r²SCAN with semicore states predicts that an O atom (bonded to 2 Ga and 2 Zn at 1.89 to 2.09 Å) in non-crystalline Ga-Zn oxide of metal composition Ga:Zn = 1:1 (non-defective cell, melt-quench realization 4) (remark: such values missed their lab check; a learned potential made the glass) has a ¹⁷O quadrupole coupling C_Q (eQV_zz/h) of -2.58 MHz.
r²SCAN+rVV10//rev-vdW-DF2 gives the W(110) surface reaction step WOF4(s) + Si(CH3)3(s) → WOF3(s) + SiF(CH3)3(s), with (s) denoting an adsorbed surface species (remark: this method puts whole depositions too far uphill) a ΔE_rxn (species adsorbed separately) of -0.13 eV.
hybrid DFT (HSE06) gives tetragonal (P42/nmc) ZrO2 with Mg on 3.12% of the cation sites, compensating vacancies on 1.56% of the O sites and uncompensated vacancies on 3.12% of the O sites (stress-free, one quasi-random Zr31MgO61 cell) (remark: the same calculation in r2SCAN+rVV10 missed its lab check) a mean static dielectric constant at fixed strain of 42.9, a minimum principal value of the static relative permittivity tensor at fixed strain of 19.8, an intermediate principal low-frequency dielectric constant at constant strain, ionic plus electronic of 45.6 and a highest principal static k value at fixed strain of 63.3.
RPBE//rev-vdW-DF2 predicts that CH2CH2OH adsorbed on the Ru(0001) surface precovered with 5.9 × 10^14 CH3/cm² (lateral cell area: 1.02 nm²) (remark: the same calculation in rev-vdW-DF2 missed its lab check on clean surfaces) has an energy of formation from CH4(g), H2O(g) and H2(g) of 2.94 eV and an adsorption energy relative to that on the clean surface (positive = destabilized) of 0.44 eV.